First-principles data

Crystal; Space group; Method; DOS near E_F (about ±0.2 eV) [states/eV per atom]; G_VRH [GPa]; VRH Young's modulus [GPa]; ν_VRH; Longitudinal sound velocity v_l (polycrystalline) [km/s]; Transverse elastic wave velocity in the polycrystal [km/s]
MoP2; C2/m; HISS; 0.112; 146.4; 357.8; 0.221; 8.132; 4.864